DFT results

Cl_C at the Si core of the vacancy-type Frank partial in SiC (P6_3mc) (4H, 1/4[0001] Burgers vector, ⟨11-20⟩ line, (0001) fault, lowest core configuration found, one defect per 12.3 Å of dislocation line) was studied in r²SCAN, where its nearest-neighbour distance of Cl in the bulk, charge state +3 equals 2.28 Å and its Löwdin partial charge of Cl in the bulk for the +3 charge state equals 0.12 e.
Cl_Te at the Zn core of the 30° Shockley partial dislocation in ZnTe (F-43m) (Burgers vector 1/6⟨112⟩, line along ⟨110⟩, glide plane (111), core structure: glide set, unreconstructed, one defect per 17.3 Å of line) was studied in r²SCAN, where its nearest-neighbour distance of Cl in the bulk, charge state +1 equals 2.60 Å and its Löwdin partial charge of Cl in the bulk for the +1 charge state equals -0.66 e.
Within r²SCAN, interstitial Cl at the 90° Shockley partial in Ge (Fd-3m) (Burgers vector 1/6⟨112⟩, line along ⟨110⟩, glide plane (111), core structure: glide set, with the single-period reconstruction, one defect per 16.1 Å of line) is found to have a shortest interatomic distance to Cl at the core in charge state -1 of 2.21 Å, a net atomic charge of Cl at the dislocation core from Löwdin population analysis, charge state -1 of -0.23 e, a lowest-energy site to core center distance (q = -1) of 3.1 Å and a percentage excess in Voronoi volume, in the pristine core, at its preferred site in charge state -1 of 1.7 %.